Computed values

A neutral tellurium-site vacancy in CdHg2STe2 [No. 5] (24-atom simulation cell) was studied in r²SCAN+D4, where its theoretical widest DOS gap near the Fermi level E_F equals 1.695 eV and its theoretical energy gap between occupied and unoccupied states equals 1.695 eV.
Within DFT-r2SCAN, CsH2I [No. 59] is found to have an a-axis length of 5.500 Å, a cell length b of 5.690 Å and a unit-cell parameter c of 8.084 Å.